crystal & symmetry & case & theory & remark & result & measured \\
\hline
ordered Si₃.₅Ge₁.₅C₂ & R3m & - & DFT (LDA) & - & volume 13.6 Å³/atom & - \\
iron palladium & Pm-3m & - & DFT (r2SCAN) & not the ground state & energy of formation -0.02 eV/atom & - \\
VSeTe & P-3m1 & ordered P-3m1 structure with 25% unlike-atom pairs & PBE+D3(BJ) & - & volume 21.7 Å³/atom & - \\
Au₂CuSn & P3m1 & - & PET-OMat-S (machine-learned potential) & - & energy of formation 0.08 eV/atom & - \\
lithium osmate & R-3c & +3% (10-10) biaxial strain, out-of-plane dimension fixed & DFT-PBE & - & density of states within about 0.2 eV of the Fermi level 0.608 states/eV per atom; energy relative to the unstrained cell 21.81 meV/atom; mean in-plane stress, positive in tension 10.59 GPa & - \\
CoNiCuIn & F-43m & - & DFT-PBE & - & net moment 0.31 μB/atom & - \\
ordered YTa₀.₅Nb₀.₅O₄ & C2 & - & MACE-MPA-0 (machine-learned potential) & without LO-TO splitting & top optical phonon 774 cm-1 & - \\
ordered HgSe₀.₅Te₀.₅ & R3m & uniaxial strain ∥ [0001]: +1% & PET-OMat-S (machine-learned potential) & - & volume 34.1 Å³/atom & - \\
cubic spinel germanium(IV) nitride & - & +0.75% (001) biaxial strain & DFT-PBEsol & - & density 6.469 g/cm³; mean distance to the nearest neighbour 1.928 Å; shortest distance from N to its first shell of neighbours 1.904 Å; longest distance from N to its first shell of neighbours 2.004 Å; strain normal to the (001) plane -0.636 % & unstrained Ge3N4 (γ, spinel, Fd-3m): density = 6.57 g/cm³ \\
zinc-blende HgSe & F-43m & +3% biaxial strain in the (001) plane & PET-OMAD-S (machine-learned potential) & - & energy relative to the unstrained cell 5.369 meV/atom; mean in-plane stress, positive in tension 0.982 GPa & - \\
MgCu2-type SrAl2 & Fd-3m & - & LAK & - & density of states within about 0.2 eV of the Fermi level 0.440 states/eV per atom & - \\
TiMoS4 & P2/m & +2% biaxial strain in the (001) plane & PBE+D3(BJ) & - & lattice constant a 5.715 Å; lattice constant b 3.306 Å; lattice constant c 6.137 Å; density 4.101 g/cm³; mean distance to the nearest neighbour 2.417 Å; shortest distance from Ti to its first shell of neighbours 2.413 Å & - \\
FeCoNi₂B₄ & Pmm2 & ordered Pmm2 structure with 60% unlike-atom pairs & LDA (VWN) & - & density of states within about 0.4 eV of the Fermi level 0.509 states/eV per atom; spin polarisation near the Fermi level -8.56 %; largest spin moment on one atom 0.959 μB & - \\
BaFe₂Al₉ & P6/mmm & - & PET-MAD-S 1.6 (machine-learned potential) & - & volume 18.0 Å³/atom & - \\
Zr₂Ni & I4/mcm & - & DFT-PBEsol & - & density of states within about 0.2 eV of the Fermi level 1.027 states/eV per atom & - \\
AlInO₃ & R-3 & - & WC & - & mean electron mass 0.27 m_e & - \\
gallium niobate & Pmc2₁ & +0.75% shear deformation between [100] and [010] & DFT-PBEsol & - & calculated band gap 2.07 eV & - \\
ordered PbZr₀.₅Ti₀.₅O₃ & P4mm & -3% (100) biaxial strain, out-of-plane dimension fixed & DFT-PBEsol & - & calculated band gap 2.12 eV & - \\
calcium copper oxychloride & I4/mmm & +2.4% (001) biaxial strain & PBE+D4 & - & density of states within about 0.2 eV of the Fermi level 0.145 states/eV per atom & - \\
TaCoAl₂ & P4/mmm & - & PET-OMat-S (machine-learned potential) & - & shear modulus (Hill average) 78.09 GPa; Young's modulus (Hill average) 201.0 GPa; elastic constant C11 227.4 GPa; elastic constant C12 132.8 GPa; elastic constant C13 111.0 GPa; elastic constant C33 248.8 GPa & - \\
hafnium orthosilicate & Fmmm & uniaxial strain ∥ [010]: -1.6% & DFT (r2SCAN) & - & energy relative to the unstrained cell 1.135 meV/atom; uniaxial stress, positive in tension -0.866 GPa & - \\
Cd₆S₃Se₂Te & P31m & - & DFT (LDA) & - & energy of formation -0.55 eV/atom & - \\
α-gallium(III) oxide & R-3c & uniaxial strain ∥ [0001]: +2% & DFT (LDA) & - & hole mass (harmonic mean over directions) 1.293 m_e; energy relative to the unstrained cell 3.497 meV/atom; uniaxial stress, positive in tension 5.842 GPa & - \\
ordered ZnSi₀.₅Ge₀.₅N₂ & Pc & -1% (001) biaxial strain & HSE06@PBE & - & calculated band gap 4.35 eV & - \\
zinc blende hafnium monocarbide & - & - & DFT (LDA) & doubtful: it includes the strain energy of another functional's geometry & energy relative to the P63mc structure 101.5 meV/atom & - \\
Ba₃SrNb₂O₉ & P-3m1 & uniaxial strain ∥ [0001]: +2% & GLLB-SC & - & calculated smallest direct gap 5.703 eV & - \\
ordered Zr₀.₆Ti₀.₄N & C2/m & -4.5% (100) biaxial strain & SevenNet-0 (machine-learned potential) & - & volume 10.7 Å³/atom & - \\
TlAl2CP & P4mm & - & hybrid DFT (HSE06) & - & calculated band gap 0.62 eV & - \\
ordered Hf₀.₇₅Zr₀.₂₅O₂ & I-42m & -1.5% (100) biaxial strain & DFT-PBE & - & mean in-plane stress, positive in tension -6.387 GPa & - \\
Ba₃Au₂O₆ & I4/mmm & - & MACE-MPA-0 (machine-learned potential) & - & energy of formation -1.57 eV/atom & - \\
ErNb & P-6m2 & - & PET-OMat-S (machine-learned potential) & - & bulk modulus 82 GPa & - \\
TlRbSn₂I₆ & P4/mmm & - & DFT-PBEsol & - & volume 45.7 Å³/atom & - \\